DFT results

Pt5Sn2 [P4/mmm, No. 123] was studied in DFT-r2SCAN, where its electronic density of states near the Fermi level (within about 0.4 eV) equals 0.253 states/eV per atom.
Within DFT-r2SCAN, Y4Au3Zn [P4/mmm, No. 123] is found to have a lattice parameter a of 3.590 angstrom, a length of lattice vector c of 14.22 angstrom, a mass density of 9.164 g/cm³, an average nearest-neighbor distance ⟨dNN⟩ of 3.086 angstrom and a mean bond length at the Au site for 8-fold coordination of 3.103 angstrom.
Sb substituting for S in MoSTe [Pnma] (1 in 8) was studied in optB88-vdW (remark: doubtful: it includes the strain energy of another functional's geometry), where its substitution energy equals 2.71 eV.
Within DFT-r2SCAN, Y2RhNiAl [Imm2] is found to have an electronic density of states near the Fermi level (within about 0.2 eV) of 0.718 states/eV per atom.
Ti3Ru3Ir2PtSn3 [Imm2, No. 44] was studied in SG4, where its formation energy from the elements equals -0.61 eV per atom.
Within DFT-HSE06, a neutral tellurium vacancy (VTe) (site 1 of 2) in Y8ZnP3Te4 [R-3m, No. 166] (supercell size: 32 atoms) is found to have an electronic density of states near the Fermi level (within about 0.4 eV) of 0.437 states/eV per atom.
A (010)-oriented surface of Ce2Ru2Al [Cmce, No. 64] (9.9 Å thick layer) was studied in SG4, where its electronic density of states near the Fermi level (within about 0.2 eV) equals 2.844 states/eV per atom.
Within DFT (LDA), a neutral yttrium-on-iridium antisite (YIr) in MgYIr4 [F-43m, No. 216] (relative to the pure elements, supercell of 24 atoms) (remark: doubtful: it includes the strain energy of another functional's geometry) is found to have an energy of formation of 0.35 eV.